Calculated properties

Compound & Case & Theory & Remark & E(parent bulk) − E(monoclinic P21/c bulk) [meV per cation] \\
\hline
a free-standing (001) film of 2 cation layers cut from polar orthorhombic (Pca21) ZrO2 & polar axis c, in-plane lattice relaxed, with areas as cut, bare, faces named by its polarization as cut & LDA on r²SCAN+rVV10 geometries & not checked against measurements & 40.1 \\